DFT results

When TiZrSnS2Se4 (Cm) is calculated with DFT-r2SCAN (remark: doubtful: it includes the strain energy of another functional's geometry), the mixing energy relative to TiSn₂S₂Se₄ and TiZr₂S₂Se₄ in the C2/m structure is 10.15 meV/atom.